rhombohedral Sn3SiO8 [#148], +3% uniaxial strain along [11-20], other dimensions held by DFT-PBE -> CBM effective mass 0.13 m0
rhombohedral TlSbO3 [#148] by DFT-PBEsol (remark: doubtful) -> CBM effective mass 1.93 m0